DFT results

- Sr2NbO4 (102) surface [I4/mmm]: PBEsol surface energy 0.94 J/m2
- Cd2Sb2AsI [C2/c]: G0W0@r2SCAN electrons' onset of fast impact ionisation by G0W0 4.68 eV, holes' onset of fast impact ionisation by G0W0 3.7 eV, lifetime of electrons 15 eV above the conduction bottom by G0W0 0.51 fs, calculated band gap by G0W0, as the ionisation rates use it 1.15 eV
- NaFe4Sb12 [Im-3]: r2SCAN density 7.23 g/cm³, energy above competing phases 37 meV/atom, cohesive energy 2.97 eV/atom, states at Fermi level 0.35 per eV per atom
- Mn(SeO3)2 [P21/c]: r2SCAN, Reuss's bound at 300 K Reuss bulk modulus at 300 K by r2SCAN 36.3 GPa
- inverse perovskite Sm3InN: r2SCAN shear modulus 62 GPa, Young's modulus 150 GPa
- Dy6Ni2Sn [Immm]: r2SCAN volume 25.1 Å³/atom
- LiSrIn4 [Cmcm]: r2SCAN volume 25.6 Å³/atom
- SiSeS (100) surface [P21/c]: r2SCAN+rVV10 surface energy 0.11 J/m2
- wurtz-stannite Cu2HgSiS4: a fit to the RPA's screening (on r2SCAN's bands) inverse range of the screening 1.29 Å⁻¹
- Y4Ge3 (100) surface [I-43d]: r2SCAN surface energy 1.27 J/m2
- HgIn4Te3 (100) surface [C2/m]: r2SCAN+rVV10 surface energy 0.30 J/m2
- GaCrO3 [R-3]: HSEsol calculated least direct gap 5.08 eV, density 5.99 g/cm³, energy above competing phases 11 meV/atom